Fr2HgF6 [Fm-3m, #225], neutral Hg self-interstitial, supercell of 36 atoms / HSE06 (remark: doubtful: the average over energy may be far from the value at the Fermi level itself, and can even change the other way) / density of states within about 0.4 eV of the Fermi level: 0.452 states/eV per atom
Zr3RuFe2 [P4/mmm] / PBEsol / net moment: 0.05 μB/atom
Nb5AlSn2(1 0 1) surface [I4/mcm, #140], t_film = 6.9 Å / r2SCAN / density of states within about 0.2 eV of the Fermi level: 0.832 states/eV per atom
HMnOCl [Cmc2_1, #36], Mn-site Al, 1 out of 8 / PBEsol+DMFT / largest lasting moment of a d shell in the paramagnet: 4.869 μB / largest instantaneous moment of a d shell: 4.882 μB